Calculated properties

| Compound | Space group | Theory | Remark | Result |
|---|---|---|---|---|
| GdPt4Pb | F-43m, no. 216 | r2SCAN meta-GGA | - | max. atomic moment 7.03 Bohr magnetons; J_s 0.00 T; abs(P(E_F)) 0.0 %; ferromagnetic stabilization energy relative to the lowest competing magnetic order -1 meV per magnetic atom |
| UPtGe | Pnma, no. 62 | r2SCAN meta-GGA | - | max. atomic moment 2.30 Bohr magnetons; J_s 0.00 T; abs(P(E_F)) 0.0 %; ferromagnetic stabilization energy relative to the lowest competing magnetic order -50 meV per magnetic atom |
| KMn2S2 | I4/mmm, no. 139 | DFT (PBE) | - | max. atomic moment 2.98 Bohr magnetons; J_s 0.00 T; abs(P(E_F)) 0.0 %; ferromagnetic stabilization energy relative to the lowest competing magnetic order -229 meV per magnetic atom |
| CuCrO(PO4) | C2/c, no. 15 | PBE+U | - | max. atomic moment 2.45 Bohr magnetons; J_s 0.27 T; ferromagnetic stabilization energy relative to the lowest competing magnetic order 3 meV per magnetic atom |
| Ni2SeS | P-6m2 | r2SCAN meta-GGA | - | max. atomic moment 1.25 Bohr magnetons; J_s 0.00 T |
| KPdO3 | R-3, no. 148 | r2SCAN meta-GGA | the magnetic order is undecided | max. atomic moment 0.30 Bohr magnetons; J_s 0.16 T; abs(P(E_F)) 100 %; ferromagnetic stabilization energy relative to the lowest competing magnetic order 1 meV per magnetic atom |
| Sr2MgIrO6 | I4/m, no. 87 | r2SCAN meta-GGA | - | max. atomic moment 1.12 Bohr magnetons; J_s 0.00 T; ferromagnetic stabilization energy relative to the lowest competing magnetic order -81 meV per magnetic atom |
| NiVCl6 | R3 | r2SCAN+U | the magnetic order is undecided | max. atomic moment 1.66 Bohr magnetons; J_s 0.06 T; ferromagnetic stabilization energy relative to the lowest competing magnetic order -8 meV per magnetic atom |